Calculated properties

We ran DFT-r2SCAN on Zr3HfPb2Ba2O12 (P-4m2) (remark: doubtful: the cell and its end members may not have kept one structure) and found that its enthalpy of mixing ΔH_mix from the Fm-3m end members BaPbHf2O6 and BaPbZr2O6 is 0.011 meV atom⁻¹.

We ran DFT-HSE06 on ZrHfPbBaO6 (F-43m) and found that its enthalpy of mixing ΔH_mix from the Fm-3m end members BaPbHf2O6 and BaPbZr2O6 is -0.168 meV atom⁻¹.